Computed values

Task: estimate the r2SCAN result for Sb at the Σ3 (111)[1-10] symmetric tilt grain boundary in fcc Cu (substituting for Cu 2.1 Å from the boundary plane, one solute atom per 0.66 nm²) (remark: this method missed its lab check).
Answer: segregation energy from a substitutional site in bulk Cu (negative if bound) 0.02 eV